monoclinic RaCu2ThSe4 (#12) was studied in r2SCAN+rVV10, where its ΔEf equals -1.43 eV/atom. Within r2SCAN, tetragonal Rb2WNF5 (#107) is found to have a ΔEf of -2.58 eV/atom. K3MnS4 (I-43m) was studied in r2SCAN, where its ΔEf equals -1.07 eV/atom. La3Ta4N3 (P4/nmm) was studied in r2SCAN, where its ΔEf equals -0.83 eV/atom. orthorhombic TiTaOs2 (#65) was studied in PBE, where its ΔEf equals -0.49 eV/atom. hexagonal NaZn4Sb3 (#187) was studied in r2SCAN+rVV10, where its ΔEf equals -0.15 eV/atom. Within r2SCAN, ScVH4 (P4/mmm) is found to have a ΔEf of -0.50 eV/atom. monoclinic Ca2BN2(N3) (#12) was studied in HSE06, where its ΔEf equals -0.70 eV/atom. Within r2SCAN, tetragonal Cs2CoF4 (#139) is found to have a ΔEf of -2.58 eV/atom. Within r2SCAN+rVV10, monoclinic AgTcCl6 (#7) is found to have a ΔEf of -0.86 eV/atom. Within r2SCAN, cubic Ba2GdWO6 (#225) is found to have a ΔEf of -3.08 eV/atom. monoclinic CoMoO(PO4) (#15) was studied in HSE06, where its ΔEf equals -1.96 eV/atom. Within r2SCAN, tetragonal Sr2CuO4 (#139) is found to have a ΔEf of -2.02 eV/atom. Within PBE, triclinic NaAu(IO3)4 (#1) is found to have a ΔEf of -0.40 eV/atom. Within PBE, trigonal Ca2YAs2 (#164) is found to have a ΔEf of -1.13 eV/atom. Within PBE, monoclinic Sc4B5C11 (#6) is found to have a ΔEf of -0.34 eV/atom. hexagonal Zr3Co3In3H2 (#189) was studied in r2SCAN, where its ΔEf equals -0.38 eV/atom. hexagonal YHSe (#187) was studied in r2SCAN+rVV10, where its ΔEf equals -1.69 eV/atom. orthorhombic RhPd8As (#63) was studied in PBE, where its ΔEf equals -0.14 eV/atom. Within r2SCAN, hexagonal MoMnAs2 (#194) is found to have a ΔEf of -0.35 eV/atom. Within r2SCAN, orthorhombic CsLuZnTe3 (#63) is found to have a ΔEf of -1.26 eV/atom. tetragonal RbTlPb2F6 (#99) was studied in HSEsol, where its ΔEf equals -2.26 eV/atom. CoPt3O6 (Cmmm) was studied in HSE06, where its ΔEf equals -0.74 eV/atom. monoclinic RbTl4F5 (#5) was studied in PBE0, where its ΔEf equals -1.93 eV/atom. tetragonal Ag2WS4 (#121) was studied in HSEsol, where its ΔEf equals -0.33 eV/atom. CsFeMoBr6 (C2) was studied in r2SCAN+U, where its ΔEf equals -1.02 eV/atom. triclinic Sr2CoWO6 (#2) was studied in r2SCAN+U, where its ΔEf equals -2.63 eV/atom. VOF2 (Fdd2) was studied in PBE, where its ΔEf equals -2.67 eV/atom. monoclinic Rb2HgBr4 (#11) was studied in r2SCAN+rVV10, where its ΔEf equals -1.38 eV/atom. trigonal Nb5Au7 (#156) was studied in r2SCAN, where its ΔEf equals -0.13 eV/atom. Sc2CuAl3 (Cmcm) was studied in r2SCAN, where its ΔEf equals -0.51 eV/atom. trigonal Li3Ag2FeCl8 (#164) was studied in r2SCAN+U, where its ΔEf equals -1.31 eV/atom.